Relaxed structures from a DFT study of these cases:
- rutile TiO2 with 1 In for Ti and 1 Sb for Ti in 16 formula units; lowest arrangement found, stress-free
- anatase TiO2 with 1 In for Ti and 1 Sb for Ti in 16 formula units; lowest arrangement found, stress-free
- α-PbO2-type TiO2 with 1 In for Ti and 1 Sb for Ti in 16 formula units; lowest arrangement found, stress-free

They can include metastable forms, forms that only their symmetry keeps from distorting, and reference structures, such as a clean host or a free molecule. Many lattices were held, and may come from another functional. Learned potentials proposed many of the starting structures, and made any amorphous part.

A crystal, started in the rutile structure (InTi14SbO32), loosely relaxed in PBEsol with the lattice free:
{"group": "Fmm2", "cell": {"a": 13.071, "b": 13.078, "c": 11.908}, "sites": [["In", "4a", 0, 0, 0.9965], ["O", "8c", 0, 0.0979, 0.6241], ["O", "8c", 0, 0.0989, 0.3797], ["O", "8c", 0, 0.1024, 0.1333], ["O", "8c", 0, 0.1031, 0.8602], ["O", "8d", 0.15, 0, 0.5001], ["O", "8d", 0.1531, 0, 0.25], ["O", "8d", 0.1531, 0, 0.7516], ["O", "8d", 0.1611, 0, 0.0005], ["O", "16e", 0.0973, 0.2474, 0.9999], ["O", "16e", 0.0983, 0.2483, 0.2495], ["O", "16e", 0.2473, 0.1523, 0.625], ["O", "16e", 0.2495, 0.1524, 0.3754], ["Sb", "4a", 0, 0, 0.2549], ["Ti", "4a", 0, 0, 0.5093], ["Ti", "4a", 0, 0, 0.7501], ["Ti", "8b", 0.25, 0.25, 0.2423], ["Ti", "8b", 0.25, 0.25, 0.4923], ["Ti", "8c", 0, 0.2486, 0.8673], ["Ti", "8c", 0, 0.2486, 0.1185], ["Ti", "8d", 0.2443, 0, 0.6196], ["Ti", "8d", 0.2482, 0, 0.8725]]}

A crystal, started in the rutile structure (InTi14SbO32), loosely relaxed in PBEsol with the lattice free:
{"group": "Cm", "cell": {"a": 11.914, "b": 13.098, "c": 8.839, "beta": 132.37}, "sites": [["In", "2a", 0.372, 0.5, 0.9992], ["O", "2a", 0.0946, 0.5, 0.1946], ["O", "2a", 0.1109, 0, 0.2021], ["O", "2a", 0.1307, 0.5, 0.7924], ["O", "2a", 0.1532, 0, 0.8054], ["O", "2a", 0.3383, 0.5, 0.2063], ["O", "2a", 0.3471, 0, 0.1954], ["O", "2a", 0.3992, 0, 0.8052], ["O", "2a", 0.4078, 0.5, 0.7936], ["O", "4b", 0.0953, 0.2485, 0.6934], ["O", "4b", 0.1182, 0.0981, 0.494], ["O", "4b", 0.1218, 0.1525, 0.998], ["O", "4b", 0.1254, 0.3474, 0.0006], ["O", "4b", 0.1265, 0.4032, 0.5054], ["O", "4b", 0.1509, 0.2515, 0.3054], ["O", "4b", 0.3447, 0.2475, 0.6932], ["O", "4b", 0.3719, 0.3392, 0.9976], ["O", "4b", 0.3733, 0.4019, 0.5006], ["O", "4b", 0.3741, 0.0999, 0.4981], ["O", "4b", 0.3747, 0.1499, 0.0014], ["O", "4b", 0.4014, 0.2486, 0.3054], ["Sb", "2a", 0.2499, 0, 0.5021], ["Ti", "2a", 0.012, 0.5, 0.5135], ["Ti", "2a", 0.1248, 0.5, 0.0111], ["Ti", "2a", 0.1296, 0, 0.9999], ["Ti", "2a", 0.2527, 0.5, 0.5117], ["Ti", "2a", 0.3741, 0, 0.0077], ["Ti", "2a", 0.4864, 0.5, 0.498], ["Ti", "4b", 0.1157, 0.2481, 0.4994], ["Ti", "4b", 0.2414, 0.2489, 0.9996], ["Ti", "4b", 0.366, 0.249, 0.4999], ["Ti", "4b", 0.4921, 0.2474, 0.0002]]}

A crystal, started in the rutile structure (InTi14SbO32), loosely relaxed in PBEsol with the lattice free:
{"group": "Fmm2", "cell": {"a": 13.073, "b": 13.087, "c": 11.911}, "sites": [["In", "4a", 0, 0, 0.2514], ["O", "8c", 0, 0.0981, 0.6249], ["O", "8c", 0, 0.0986, 0.8774], ["O", "8c", 0, 0.103, 0.1135], ["O", "8c", 0, 0.1036, 0.3892], ["O", "8d", 0.1514, 0, 0.7514], ["O", "8d", 0.1531, 0, 0.0024], ["O", "8d", 0.1532, 0, 0.5003], ["O", "8d", 0.1606, 0, 0.2513], ["O", "16e", 0.0973, 0.2485, 0.2507], ["O", "16e", 0.0987, 0.2499, 0.5009], ["O", "16e", 0.2493, 0.1524, 0.8761], ["O", "16e", 0.2493, 0.1524, 0.6265], ["Sb", "4a", 0, 0, 0.7511], ["Ti", "4a", 0, 0, 0.0061], ["Ti", "4a", 0, 0, 0.4961], ["Ti", "8b", 0.25, 0.25, 0.243], ["Ti", "8b", 0.25, 0.25, 0.4929], ["Ti", "8c", 0, 0.2494, 0.3677], ["Ti", "8c", 0, 0.2496, 0.1161], ["Ti", "8d", 0.2487, 0, 0.1226], ["Ti", "8d", 0.2487, 0, 0.3767]]}

A crystal, started in the rutile structure (1 In, 32 O, 1 Sb and 14 Ti atoms), loosely relaxed in PBEsol with the lattice free:
48
Lattice="4.6144 4.6113 5.958 4.6143 4.6113 -5.9579 -4.6337 4.6306 -5.958" pbc="T T T"
O 0.927 8.279 -10.582
O 1.475 10.729 -8.938
Ti 2.2 6.947 -7.43
Ti 2.321 11.549 -7.403
O 0.927 8.279 -7.3
O 1.389 6.015 -5.954
O 3.207 7.847 -5.963
O -3.216 6.046 -5.945
Ti -0.012 9.244 -5.852
Ti 4.585 9.219 -5.848
O 3.67 5.583 -4.62
O 0.883 3.698 -4.494
O -0.902 5.555 -4.495
Ti 2.369 6.884 -4.51
O 0.887 8.352 -4.457
O 5.512 8.354 -4.462
O 3.695 10.121 -4.462
Ti -2.287 6.948 -4.43
O 3.122 3.137 -2.979
O -1.448 3.236 -2.982
Sb -0.013 4.624 -2.981
In 4.619 4.615 -2.982
O 1.425 6.014 -2.982
O 3.22 7.813 -2.983
O -1.408 7.852 -2.984
Ti 4.568 9.202 -2.978
O 5.991 10.665 -2.982
O 0.882 3.7 -1.467
O -0.902 5.553 -1.466
O 0.886 8.352 -1.512
O 5.51 8.354 -1.501
O 3.697 10.121 -1.502
Ti 2.275 2.318 -1.444
Ti 2.372 6.882 -1.448
O 3.67 5.583 -1.346
Ti -0.011 9.245 -0.106
Ti 4.584 9.219 -0.11
O 3.198 3.208 -0.025
O 1.389 6.016 -0.01
O 6.031 6.027 -0.025
O 3.207 7.849 -0.001
O 7.812 7.819 0.013
O 3.707 5.513 1.499
Ti 2.202 6.944 1.472
Ti 6.886 6.922 1.526
Ti 4.614 4.622 2.982
O 6.003 6.014 2.973
O 3.709 5.512 4.449

A crystal, started in the rutile structure (InTi14SbO32), loosely relaxed in PBEsol with the lattice free:
{"group": "Cm", "cell": {"a": 11.924, "b": 13.018, "c": 8.872, "beta": 132.2}, "sites": [["In", "2a", 0.0024, 0, 0.5048], ["O", "2a", 0.0978, 0.5, 0.1984], ["O", "2a", 0.098, 0, 0.1965], ["O", "2a", 0.1531, 0.5, 0.8027], ["O", "2a", 0.1627, 0, 0.8253], ["O", "2a", 0.3449, 0.5, 0.1843], ["O", "2a", 0.3487, 0, 0.2017], ["O", "2a", 0.4003, 0, 0.807], ["O", "2a", 0.4057, 0.5, 0.8103], ["O", "4b", 0.0987, 0.2464, 0.6972], ["O", "4b", 0.1242, 0.4027, 0.502], ["O", "4b", 0.1247, 0.3465, 0.9992], ["O", "4b", 0.1266, 0.1526, 0.0035], ["O", "4b", 0.1389, 0.1025, 0.5016], ["O", "4b", 0.153, 0.2494, 0.3058], ["O", "4b", 0.3494, 0.2507, 0.6999], ["O", "4b", 0.3626, 0.3976, 0.5019], ["O", "4b", 0.3735, 0.3472, 0.9986], ["O", "4b", 0.3773, 0.1526, 0.005], ["O", "4b", 0.3788, 0.0972, 0.5046], ["O", "4b", 0.404, 0.252, 0.3084], ["Sb", "2a", 0.1233, 0.5, 0.9982], ["Ti", "2a", 0.0048, 0.5, 0.5105], ["Ti", "2a", 0.1257, 0, 0.002], ["Ti", "2a", 0.2454, 0.5, 0.505], ["Ti", "2a", 0.2616, 0, 0.5104], ["Ti", "2a", 0.3753, 0, 0.0185], ["Ti", "2a", 0.3886, 0.5, 0.0096], ["Ti", "4b", 0.1195, 0.2456, 0.4877], ["Ti", "4b", 0.2428, 0.2471, 0.9819], ["Ti", "4b", 0.3675, 0.2543, 0.4868], ["Ti", "4b", 0.4896, 0.2529, 0.9822]]}

A crystal, started in the rutile structure (InTi14SbO32), relaxed in PBEsol with the lattice free:
{"group": "Cm", "cell": {"a": 11.909, "b": 13.069, "c": 8.841, "beta": 132.27}, "sites": [["In", "2a", 0.0016, 0.5, 0.4974], ["O", "2a", 0.0195, 0, 0.2988], ["O", "2a", 0.034, 0.5, 0.2893], ["O", "2a", 0.2174, 0, 0.6952], ["O", "2a", 0.2417, 0.5, 0.7048], ["O", "2a", 0.2625, 0, 0.2927], ["O", "2a", 0.2762, 0.5, 0.3016], ["O", "2a", 0.4667, 0, 0.7015], ["O", "2a", 0.4715, 0.5, 0.6923], ["O", "4b", 0.0257, 0.2474, 0.8024], ["O", "4b", 0.2213, 0.2526, 0.1921], ["O", "4b", 0.2445, 0.4026, 0.9911], ["O", "4b", 0.2467, 0.3468, 0.497], ["O", "4b", 0.2485, 0.1532, 0.4972], ["O", "4b", 0.2501, 0.0974, 0.0022], ["O", "4b", 0.2754, 0.2493, 0.8028], ["O", "4b", 0.4709, 0.2505, 0.192], ["O", "4b", 0.4968, 0.0985, 0.9942], ["O", "4b", 0.4977, 0.1611, 0.4972], ["O", "4b", 0.4977, 0.3498, 0.496], ["O", "4b", 0.4993, 0.4015, 0.9991], ["Sb", "2a", 0.2431, 0, 0.4972], ["Ti", "2a", 0.1125, 0.5, 0.9946], ["Ti", "2a", 0.1148, 0, 0.9993], ["Ti", "2a", 0.2466, 0.5, 0.497], ["Ti", "2a", 0.3638, 0.5, 0.995], ["Ti", "2a", 0.3656, 0, 0.999], ["Ti", "2a", 0.4874, 0.5, 0.4969], ["Ti", "4b", 0.1182, 0.2513, 0.4871], ["Ti", "4b", 0.2382, 0.25, 0.9893], ["Ti", "4b", 0.3709, 0.2556, 0.4868], ["Ti", "4b", 0.4888, 0.2499, 0.9906]]}

A crystal, started in the rutile structure (1 In, 32 O, 1 Sb and 14 Ti atoms), relaxed in r2SCAN+rVV10 with the lattice free:
48
Lattice="4.6131 4.6151 5.9723 4.6099 4.6113 -5.9669 -4.6116 4.6098 -5.9693" pbc="T T T"
O 0.925 8.324 -10.465
O -1.386 7.823 -8.967
Ti 0.006 9.153 -8.982
O 1.433 10.603 -8.968
Ti -2.331 6.884 -7.539
O 0.896 8.292 -7.475
Ti 2.303 11.475 -7.537
Ti 2.318 6.828 -7.441
O 1.41 5.985 -5.986
O 3.152 7.733 -5.99
Ti 0.014 9.15 -5.997
O 1.459 10.599 -5.993
O 3.254 12.39 -5.983
O 0.935 3.692 -4.539
O -0.89 5.514 -4.541
O 3.728 5.495 -4.495
Ti 2.38 6.89 -4.489
O 0.912 8.311 -4.497
Ti 2.324 11.485 -4.538
O 5.586 8.265 -4.326
O 3.68 10.168 -4.324
Sb 0.024 4.607 -3.06
O -1.382 3.197 -2.999
O 1.43 6.013 -2.999
O -1.363 7.803 -2.997
O 3.224 7.805 -3.016
Ti 0.008 9.155 -3.012
Ti 4.638 9.223 -3.004
O 1.412 10.627 -2.998
O 6.046 10.631 -3.013
O 0.966 3.668 -1.618
O -0.916 5.546 -1.619
O 3.755 5.524 -1.506
Ti 2.415 6.926 -1.472
O 0.942 8.339 -1.506
O 5.537 8.317 -1.497
O 3.733 10.119 -1.496
Ti 4.638 9.222 -0.124
O 1.407 1.429 -0.026
O 3.201 3.22 -0.017
In 0.025 4.61 0.017
O 1.508 6.092 -0.018
O 3.257 7.83 -0.017
Ti 0.018 9.151 -0.027
Ti 2.291 2.296 1.428
O 3.742 5.509 1.477
Ti 2.356 6.867 1.478
O 3.711 5.482 4.464

A crystal, started in the rutile structure (InTi14SbO32), relaxed in LDA with the lattice free:
{"group": "Fmm2", "cell": {"a": 12.951, "b": 12.958, "c": 11.814}, "sites": [["In", "4a", 0, 0, 0.995], ["O", "8c", 0, 0.098, 0.623], ["O", "8c", 0, 0.0992, 0.3783], ["O", "8c", 0, 0.1024, 0.1319], ["O", "8c", 0, 0.1039, 0.8591], ["O", "8d", 0.15, 0, 0.4983], ["O", "8d", 0.1527, 0, 0.7504], ["O", "8d", 0.1532, 0, 0.2483], ["O", "8d", 0.1607, 0, 0.9998], ["O", "16e", 0.0974, 0.2474, 0.9994], ["O", "16e", 0.0985, 0.2484, 0.2487], ["O", "16e", 0.2472, 0.1523, 0.6238], ["O", "16e", 0.2495, 0.1525, 0.3742], ["Sb", "4a", 0, 0, 0.2534], ["Ti", "4a", 0, 0, 0.5085], ["Ti", "4a", 0, 0, 0.7493], ["Ti", "8b", 0.25, 0.25, 0.0012], ["Ti", "8b", 0.25, 0.25, 0.2512], ["Ti", "8c", 0, 0.2488, 0.8784], ["Ti", "8c", 0, 0.249, 0.1293], ["Ti", "8d", 0.2444, 0, 0.6213], ["Ti", "8d", 0.2486, 0, 0.8741]]}

A crystal, started in the columbite structure (1 In, 32 O, 1 Sb and 14 Ti atoms), loosely relaxed in PBEsol with the lattice free:
48
Lattice="4.5667 5.5421 0.0129 4.572 -5.5466 0.0129 -0.0278 0 -9.8457" pbc="T T T"
O 3.297 -3.46 -9.446
O 3.488 -0.688 -9.443
O 8.089 -0.646 -9.432
O 3.284 2.108 -9.445
Ti 6.814 -1.763 -8.686
Ti 4.562 0.994 -8.671
Ti 4.503 -4.593 -8.597
Ti 2.249 -1.814 -8.582
O 5.649 -0.612 -7.921
O 5.739 -3.399 -7.753
O 1.001 -0.654 -7.765
O 5.745 2.094 -7.776
O 3.464 0.653 -7.054
O 3.197 -2.229 -7.048
O 8.066 0.632 -6.953
O 3.301 3.44 -6.983
Ti 6.841 1.804 -6.154
In 4.563 -0.963 -6.132
Sb 2.29 1.888 -6.128
Ti 4.583 4.589 -6.114
O 1.025 0.612 -5.298
O 5.792 3.444 -5.298
O 5.885 -2.225 -5.158
O 5.64 0.717 -5.222
O 3.333 -3.411 -4.521
O 8.105 -0.651 -4.471
O 3.378 2.108 -4.463
O 3.445 -0.612 -4.356
Ti 2.272 -1.801 -3.688
Ti 4.548 -4.538 -3.645
Ti 6.903 -1.76 -3.563
Ti 4.608 0.955 -3.611
O 5.816 -3.456 -2.802
O 1.029 -0.662 -2.831
O 5.609 -0.666 -2.823
O 5.809 2.103 -2.807
O 3.322 -2.131 -2.037
O 3.53 0.641 -1.995
O 8.089 0.653 -2.044
O 3.347 3.406 -2.02
Ti 4.515 -0.998 -1.202
Ti 2.277 1.769 -1.21
Ti 6.86 1.791 -1.207
Ti 4.629 4.562 -1.211
O 5.804 -2.129 -0.398
O 1.04 0.64 -0.373
O 5.61 0.655 -0.413
O 5.8 3.406 -0.383

A crystal, started in the columbite structure (1 In, 32 O, 1 Sb and 14 Ti atoms), loosely relaxed in PBEsol with the lattice free:
48
Lattice="4.5658 5.5408 0.01 4.5676 -5.5423 0.0142 -0.0261 0.0038 -9.857" pbc="T T T"
O 3.287 -3.421 -9.473
O 3.506 -0.643 -9.475
O 3.277 2.135 -9.475
O 8.047 -0.66 -9.438
Ti 4.528 -4.536 -8.648
Ti 2.233 -1.815 -8.604
Ti 6.842 -1.825 -8.626
Sb 4.533 0.886 -8.598
O 1.087 -0.588 -7.955
O 5.729 -3.428 -7.776
O 5.572 -0.638 -7.755
O 5.753 2.185 -7.74
O 3.189 3.333 -7.077
O 3.288 -2.083 -6.974
O 8.022 0.736 -7.041
O 3.471 0.647 -6.939
Ti 2.212 1.86 -6.164
In 4.55 4.6 -6.166
Ti 4.511 -1.013 -6.056
Ti 6.839 1.8 -6.072
O 5.795 -2.101 -5.293
O 5.584 0.64 -5.307
O 1.063 0.727 -5.248
O 5.89 3.33 -5.222
O 3.349 -3.442 -4.5
O 3.51 -0.647 -4.496
O 3.327 2.149 -4.528
O 8.015 -0.606 -4.363
Ti 2.23 -1.815 -3.675
Ti 6.878 -1.803 -3.653
Ti 4.542 1.003 -3.693
Ti 4.557 -4.564 -3.638
O 5.798 -3.433 -2.823
O 1.03 -0.67 -2.843
O 5.593 -0.656 -2.841
O 5.8 2.099 -2.831
O 3.517 0.651 -2.069
O 3.323 -2.143 -2.043
O 8.085 0.659 -2.007
O 3.321 3.426 -2.044
Ti 4.593 -1.026 -1.294
Ti 2.263 1.772 -1.263
Ti 6.878 1.82 -1.23
Ti 4.562 4.551 -1.197
O 5.791 -2.133 -0.403
O 1.024 0.662 -0.437
O 5.62 0.65 -0.401
O 5.797 3.422 -0.386

A crystal, started in the columbite structure (InTi14SbO32), loosely relaxed in PBEsol with the lattice free:
{"group": "C2", "cell": {"a": 9.141, "b": 11.089, "c": 9.847, "beta": 90.27}, "sites": [["In", "2a", 0, 0.4173, 0], ["O", "4c", 0.1122, 0.9439, 0.6645], ["O", "4c", 0.1127, 0.9447, 0.1661], ["O", "4c", 0.1134, 0.0613, 0.9152], ["O", "4c", 0.1136, 0.5618, 0.4172], ["O", "4c", 0.1143, 0.0616, 0.4144], ["O", "4c", 0.1178, 0.443, 0.6679], ["O", "4c", 0.1194, 0.5687, 0.9098], ["O", "4c", 0.1212, 0.4495, 0.1814], ["O", "4c", 0.1322, 0.6947, 0.1664], ["O", "4c", 0.1328, 0.1958, 0.1629], ["O", "4c", 0.1337, 0.8102, 0.4165], ["O", "4c", 0.1356, 0.815, 0.9152], ["O", "4c", 0.1364, 0.1916, 0.6625], ["O", "4c", 0.1365, 0.3082, 0.4152], ["O", "4c", 0.1377, 0.6938, 0.6637], ["O", "4c", 0.1475, 0.3029, 0.9071], ["Sb", "2b", 0, 0.4226, 0.5], ["Ti", "2a", 0, 0.9157, 0], ["Ti", "2b", 0, 0.9131, 0.5], ["Ti", "4c", 0.0001, 0.0918, 0.7493], ["Ti", "4c", 0.0047, 0.5968, 0.7544], ["Ti", "4c", 0.2429, 0.8379, 0.2487], ["Ti", "4c", 0.243, 0.1682, 0.9978], ["Ti", "4c", 0.246, 0.1664, 0.4984], ["Ti", "4c", 0.2475, 0.8434, 0.7524]]}

A crystal, started in the columbite structure (InTi14SbO32), loosely relaxed in PBEsol with the lattice free:
{"group": "C2", "cell": {"a": 9.136, "b": 11.087, "c": 9.855, "beta": 90.31}, "sites": [["In", "2a", 0, 0.0842, 0], ["O", "4c", 0.1126, 0.9383, 0.4188], ["O", "4c", 0.1127, 0.5556, 0.6635], ["O", "4c", 0.1144, 0.4392, 0.9138], ["O", "4c", 0.1145, 0.5554, 0.1702], ["O", "4c", 0.1149, 0.4381, 0.4148], ["O", "4c", 0.1152, 0.0584, 0.6642], ["O", "4c", 0.1192, 0.9332, 0.9087], ["O", "4c", 0.1208, 0.0524, 0.1816], ["O", "4c", 0.131, 0.8081, 0.1654], ["O", "4c", 0.1341, 0.3042, 0.1643], ["O", "4c", 0.1341, 0.6905, 0.4179], ["O", "4c", 0.1353, 0.1886, 0.4168], ["O", "4c", 0.1363, 0.8075, 0.6633], ["O", "4c", 0.1365, 0.6896, 0.9137], ["O", "4c", 0.1376, 0.3075, 0.6624], ["O", "4c", 0.1471, 0.1981, 0.9056], ["Sb", "2a", 0, 0.5759, 0], ["Ti", "2b", 0, 0.0866, 0.5], ["Ti", "2b", 0, 0.5873, 0.5], ["Ti", "4c", 0.0005, 0.9087, 0.748], ["Ti", "4c", 0.0041, 0.4039, 0.2575], ["Ti", "4c", 0.2445, 0.8351, 0.5007], ["Ti", "4c", 0.2465, 0.1629, 0.7471], ["Ti", "4c", 0.2468, 0.8307, 0.0012], ["Ti", "4c", 0.2497, 0.1574, 0.255]]}

A crystal, started in the columbite structure (1 In, 32 O, 1 Sb and 14 Ti atoms), loosely relaxed in PBEsol with the lattice free:
48
Lattice="4.575 5.5395 0.0144 4.5687 -5.5343 0.0135 -0.0301 -0.0008 -9.8513" pbc="T T T"
O 3.162 -3.319 -9.56
O 8.019 -0.729 -9.518
O 3.498 -0.639 -9.461
O 3.298 2.082 -9.465
Ti 2.208 -1.782 -8.765
In 4.547 -4.563 -8.653
Ti 6.827 -1.823 -8.558
Ti 4.496 0.937 -8.641
O 5.583 -0.653 -7.778
O 5.765 2.091 -7.813
O 5.908 -3.331 -7.7
O 1.049 -0.734 -7.741
O 3.33 -2.161 -7.036
O 3.513 0.634 -6.992
O 3.352 3.419 -6.973
O 8.013 0.565 -6.891
Ti 4.566 -0.965 -6.159
Ti 2.281 1.789 -6.158
Sb 6.82 1.895 -6.139
Ti 4.525 4.58 -6.14
O 5.796 -2.093 -5.311
O 5.574 0.622 -5.299
O 1.033 0.666 -5.326
O 5.801 3.418 -5.292
O 3.326 -3.409 -4.495
O 3.513 -0.654 -4.544
O 8.08 -0.65 -4.503
O 3.319 2.127 -4.512
Ti 4.603 -4.569 -3.682
Ti 6.837 -1.791 -3.713
Ti 4.539 1.003 -3.658
Ti 2.311 -1.745 -3.621
O 5.793 -3.416 -2.871
O 1.009 -0.643 -2.919
O 5.787 2.14 -2.88
O 5.6 -0.659 -2.846
O 3.319 -2.09 -2.084
O 3.524 0.656 -2.083
O 8.082 0.666 -2.06
O 3.303 3.431 -2.104
Ti 4.492 4.564 -1.273
Ti 4.625 -0.982 -1.225
Ti 2.283 1.792 -1.245
Ti 6.83 1.789 -1.241
O 1.113 0.599 -0.571
O 5.788 -2.142 -0.367
O 5.591 0.631 -0.416
O 5.753 3.436 -0.438

A crystal, started in the columbite structure (1 In, 32 O, 1 Sb and 14 Ti atoms), relaxed in PBEsol with the lattice free:
48
Lattice="4.5723 5.5415 -0.0094 4.5673 -5.5373 -0.0089 0.0198 0.0004 -9.8487" pbc="T T T"
O 3.54 -0.684 -9.474
O 8.234 -0.556 -9.55
O 3.404 2.06 -9.481
O 3.334 -3.427 -9.442
Ti 4.56 -4.578 -8.612
Ti 2.291 -1.812 -8.643
In 6.897 -1.796 -8.568
Ti 4.631 0.91 -8.571
O 1.055 -0.699 -7.782
O 5.823 2.115 -7.795
O 5.787 -3.504 -7.718
O 5.507 -0.563 -7.695
O 3.316 -2.134 -6.99
O 3.497 0.646 -6.965
O 8.08 0.623 -7.02
O 3.421 3.36 -6.804
Ti 4.501 -0.974 -6.151
Ti 6.866 1.787 -6.179
Ti 4.627 4.549 -6.164
Ti 2.287 1.763 -6.113
O 5.797 -2.102 -5.33
O 1.042 0.647 -5.303
O 5.624 0.676 -5.312
O 5.84 3.416 -5.31
O 3.33 -3.433 -4.547
O 3.516 -0.65 -4.514
O 8.106 -0.637 -4.527
O 3.321 2.11 -4.479
Ti 6.823 -1.738 -3.788
Ti 4.522 -4.591 -3.726
Ti 2.281 -1.792 -3.683
Ti 4.604 0.996 -3.736
O 5.796 -3.423 -2.932
O 5.61 -0.653 -2.88
O 1.064 -0.648 -2.869
O 5.823 2.104 -2.854
O 3.325 -2.125 -2.072
O 3.547 0.618 -2.094
O 8.103 0.671 -2.1
O 3.334 3.429 -2.091
Ti 4.515 -0.957 -1.265
Sb 2.295 1.886 -1.272
Ti 6.849 1.765 -1.226
Ti 4.615 4.6 -1.229
O 5.739 -2.167 -0.502
O 1.079 0.621 -0.403
O 5.642 0.622 -0.373
O 5.828 3.405 -0.424

A crystal, started in the columbite structure (1 In, 32 O, 1 Sb and 14 Ti atoms), loosely relaxed in r2SCAN+rVV10 with the lattice free:
48
Lattice="4.567 5.5382 -0.0098 4.5624 -5.5344 -0.0095 0.0208 0.0002 -9.8575" pbc="T T T"
O 8.22 -0.554 -9.564
O 3.337 -3.422 -9.454
O 3.537 -0.682 -9.481
O 3.397 2.063 -9.495
Ti 4.559 -4.577 -8.622
Ti 2.291 -1.811 -8.649
In 6.887 -1.789 -8.58
Ti 4.621 0.913 -8.58
O 1.057 -0.692 -7.789
O 5.812 2.117 -7.801
O 5.778 -3.491 -7.73
O 5.505 -0.558 -7.699
O 3.317 -2.137 -6.997
O 3.487 0.642 -6.975
O 8.067 0.617 -7.032
O 3.419 3.356 -6.821
Ti 4.5 -0.973 -6.157
Ti 6.858 1.784 -6.185
Ti 4.618 4.543 -6.171
Ti 2.283 1.766 -6.123
O 5.79 -2.104 -5.331
O 1.044 0.643 -5.308
O 5.618 0.671 -5.314
O 5.83 3.409 -5.314
O 3.332 -3.428 -4.553
O 3.51 -0.646 -4.519
O 8.093 -0.635 -4.535
O 3.32 2.112 -4.486
Ti 6.819 -1.741 -3.788
Ti 4.523 -4.587 -3.73
Ti 2.279 -1.792 -3.687
Ti 4.596 0.994 -3.736
O 5.792 -3.423 -2.924
O 5.608 -0.65 -2.879
O 1.064 -0.647 -2.872
O 5.813 2.106 -2.855
O 3.325 -2.127 -2.076
O 3.536 0.621 -2.091
O 8.093 0.665 -2.104
O 3.332 3.418 -2.087
Ti 4.514 -0.96 -1.266
Sb 2.295 1.885 -1.27
Ti 6.843 1.762 -1.228
Ti 4.61 4.598 -1.229
O 5.736 -2.173 -0.505
O 1.088 0.624 -0.406
O 5.638 0.615 -0.372
O 5.818 3.4 -0.422

A crystal, started in the columbite structure (1 In, 32 O, 1 Sb and 14 Ti atoms), loosely relaxed in LDA with the lattice free:
48
Lattice="4.5363 5.4874 -0.0103 4.5309 -5.4829 -0.0095 0.0214 0.0007 -9.7784" pbc="T T T"
O 8.164 -0.549 -9.484
O 3.308 -3.389 -9.373
O 3.513 -0.67 -9.404
O 3.38 2.043 -9.414
Ti 2.273 -1.802 -8.582
Ti 4.528 -4.54 -8.549
In 6.847 -1.778 -8.505
Ti 4.59 0.897 -8.512
O 5.744 -3.467 -7.664
O 1.044 -0.686 -7.73
O 5.778 2.1 -7.742
O 5.471 -0.559 -7.64
O 8.019 0.614 -6.968
O 3.289 -2.114 -6.94
O 3.473 0.636 -6.918
O 3.395 3.322 -6.753
Ti 4.469 -0.958 -6.107
Ti 2.271 1.753 -6.068
Ti 6.811 1.779 -6.137
Ti 4.591 4.514 -6.122
O 5.751 -2.089 -5.295
O 1.035 0.637 -5.265
O 5.579 0.663 -5.278
O 5.796 3.38 -5.275
O 3.302 -3.395 -4.513
O 3.491 -0.641 -4.48
O 8.043 -0.629 -4.499
O 3.292 2.093 -4.444
Ti 6.771 -1.726 -3.764
Ti 4.49 -4.55 -3.7
Ti 2.266 -1.786 -3.655
Ti 4.568 0.976 -3.711
O 5.75 -3.385 -2.914
O 1.056 -0.636 -2.85
O 5.564 -0.644 -2.859
O 5.778 2.086 -2.837
O 3.298 -2.109 -2.053
O 3.518 0.611 -2.08
O 8.041 0.661 -2.085
O 3.308 3.397 -2.08
Ti 4.485 -0.939 -1.252
Sb 2.276 1.867 -1.263
Ti 6.797 1.757 -1.218
Ti 4.575 4.561 -1.227
O 5.694 -2.145 -0.496
O 1.07 0.613 -0.399
O 5.594 0.612 -0.374
O 5.781 3.369 -0.425
